First-principles data

PBE0 gives InGaO₃ (space group R3̄, #148) a computed band gap of 3.74 eV. Experimentally, InGaO3 (β-Ga2O3 type, C2/m) has a band gap of 3.3 eV (approximate). r²SCAN predicts that HfWTi₂O₈ (space group Cmmm, #65) (uniaxial strain ε = -2% along [100]) has a computed band gap of 0.00 eV. r²SCAN gives a sheet of WMoS₄ (uniaxially strained in-plane by +1.5%, normal to a shortest lattice vector) a computed band gap of 1.62 eV. SCAN predicts that CaIrO2S (space group P4/mmm) has a computed band gap of 0.00 eV. LAK predicts that CaH₁₂O₆Br₂ (space group P321, #150) (uniaxial strain ε = -1% along [0001]) has a computed band gap of 4.43 eV. GGA-PBE predicts that Zr₄WSi₅ (space group R3̄m, #166) has a computed band gap of 0.00 eV. PBEsol0 predicts that Ta₃NbSe₁₀ (space group Cm, #8) has a computed band gap of 0.00 eV. vdW-DF-C09 gives Si₂GeO₆ (space group C2, #5) ((001) in-plane biaxial strain of +2.4%) a computed band gap of 4.35 eV.